compound	symmetry	functional	result
Ca3Ga8Al3	Immm	DFT (r2SCAN)	absorption of a small sphere in water (400 to 700 nm) 9.3 μm²/μm³; absorption of a small sphere in water (700 to 1350 nm) 4.2 μm²/μm³
Cs2Ni2Mo3O12	P213	r2SCAN+U	energy above hull 0.0 meV/atom; density 4.58 g/cm³